First-principles data

Calculations on monoclinic barium hexaselenodiphosphate(IV) in No. 14 with HSE yield a calculated direct band gap of 3.21 eV.
Calculations on trigonal potassium copper iridium sulfide (KCuIr2S4) in No. 164 with HSE yield a ΔE_f of -0.69 eV per atom.
Calculations on langasite-type La3Ga5HfO14 with r²SCAN yield a volume of 13.4 A^3/atom.
Calculations on BiCu2SbS4 in Pmn21 with r²SCAN+D4 yield a minimum principal converse piezoelectric coefficient d with the field along the polar axis of -0.5 pC/N, a largest squared coupling factor of the thickness-shear mode of 2.2 %, a largest transverse piezoelectric stress coefficient e31,f of a film clamped in plane of 0.48 C m⁻² and a maximum piezoelectric energy-harvesting FOM (e31,f)²/(ε_0ε_r) of 0.8 GPa.
With r²SCAN, we obtain for monoclinic lithium yttrium aluminum silicide (LiY4AlSi2) in No. 12 a density of 3.87 g cm⁻³, a formation energy with respect to competing phases of 91 meV atom⁻¹, an E_coh per atom of 4.42 eV per atom and a DOS at E_F of 0.40 per eV per atom.
With DD-RSH-CAM with spin-orbit coupling, we obtain for cubic Rb(As4O6)(BF4) in No. 216 a calculated band gap of 7.44 eV.
Calculations on Rb2MgBr4 in I4/mmm with r²SCAN+rVV10 yield a volume of 33.4 A^3/atom.
Calculations on tetragonal intermetallic NaLa4Pd15 in No. 123 with r²SCAN (remark: the magnetic order is undecided) yield a net spin moment of 0.03 μB per atom.
With r²SCAN, we obtain for orthorhombic nickel gallium arsenide (Ni5Ga4As2) in No. 71 a calculated band gap of 0.00 eV.
With r²SCAN, harmonic, we obtain for In2Cr3O12 in Ia-3d a r2SCAN wavenumber of the lowest Γ-point optical phonon (negative when imaginary) of 48 cm^-1, a r2SCAN wavenumber of the highest optical mode at Γ excluding the non-analytical term of 1031 cm^-1, an ω_min at cell-doubling q-points (r2SCAN, negative if imaginary) of 52 cm^-1, a largest-magnitude imaginary frequency in the r2SCAN phonon spectrum (shown as negative, 0 if none) of 0 cm^-1, a maximum phonon frequency (r2SCAN) of 1033 cm^-1 and a mode-averaged phonon frequency ω_avg from the r2SCAN meta-GGA of 413 cm^-1.
With r²SCAN, we obtain for orthorhombic strontium lanthanum nickel oxide (SrLaNiO4) in No. 63 a calculated direct band gap of 0.47 eV.
Calculations on triclinic Ce3(PO4)4 in No. 1 with r²SCAN+U yield a net spin moment of 0.00 μB per atom.
With r²SCANh, we obtain for triclinic W2Sb4O13 in No. 1 a net spin moment of 0.00 μB per atom.
With GGA-PBEsol, we obtain for trigonal tantalum tin nitride (Ta9Sn3N4) in No. 162 a density of 13.58 g cm⁻³, a formation energy with respect to competing phases of 89 meV atom⁻¹ and a DOS at E_F of 0.33 per eV per atom.
With r²SCAN, we obtain for rhombohedral Ti5Ge4N3 in No. 166 a density of 6.02 g cm⁻³, a formation energy with respect to competing phases of 98 meV atom⁻¹, an E_coh per atom of 5.55 eV per atom and a DOS at E_F of 0.46 per eV per atom.
With r²SCAN+rVV10, we obtain for NbPt2 in Immm a ΔE_f of -0.77 eV per atom.
With r²SCAN+rVV10, we obtain for monoclinic In3Te2Se2 in No. 12 a density of 6.44 g cm⁻³, a formation energy with respect to competing phases of 35 meV atom⁻¹, an E_coh per atom of 3.12 eV per atom and a DOS at E_F of 0.21 per eV per atom.
With r²SCAN+rVV10, we obtain for CuAu2TaTe4 in P-42m a ΔE_f of -0.23 eV per atom.
Calculations on the H interstitial in monoclinic Cu2ZnSiTe4 in No. 7 with r²SCAN, against HSE06's band edges yield a donor ionization energy of 1.00 eV, an acceptor ionization energy ΔE_A from the valence band edge of 0.34 eV, a min(E_T − E_V, E_C − E_T) for the deepest defect level of 0.34 eV and a H⁺ interstitial formation energy at the valence band edge of 1.44 eV.
With r²SCAN, we obtain for cubic intermetallic Ti4Fe9Ga3 in No. 221 a volume of 13.2 A^3/atom.
With r²SCAN, we obtain for tetragonal Cs2PdGeO4 in No. 84 a volume of 24.2 A^3/atom.
Calculations on orthorhombic intermetallic ThRu2Ga2 in No. 70 with r²SCAN yield a density of 10.16 g cm⁻³, an E_coh per atom of 5.40 eV per atom and a DOS at E_F of 0.307 per eV per atom.
With r²SCAN, we obtain for monoclinic ruthenium tetraoxide in No. 15 a shear elastic modulus of 7 GPa and a Young's modulus E of 17 GPa.
With r²SCAN+rVV10, we obtain for Cs7K2Ag3As2I6 in R-3m a volume of 39.6 A^3/atom.
Calculations on tetragonal thallium tantalum oxide (Tl3Ta3O10) in No. 141 with r²SCAN yield a bulk modulus of 157 GPa.
With r²SCAN, we obtain for monoclinic Cs2GaAlSe3S in No. 15 a net spin moment of 0.00 μB per atom.
Calculations on CsSc3Te5 in P21/m with r²SCAN+rVV10 yield a ΔE_f of -1.49 eV per atom.
With HSE, we obtain for SrCa2WO6 in R3 a static relative permittivity of 27.8.
With r²SCAN, we obtain for trigonal magnesium manganese phosphide (MgMn2P2) in No. 164 a density of 3.75 g cm⁻³, a formation energy with respect to competing phases of -10 meV atom⁻¹ and an E_coh per atom of 3.64 eV per atom.
With r²SCAN, we obtain for Ge5Te2S8 in P-4 a clamped-ion permittivity ε_∞ computed with the r2SCAN functional of 3.84.
Calculations on TlSc3O6 in Ia-3 with r²SCAN yield a ΔE_f of -3.03 eV per atom.
Calculations on tetragonal TiGeVO6 in No. 102 with r²SCAN+U yield a bulk modulus of 232 GPa.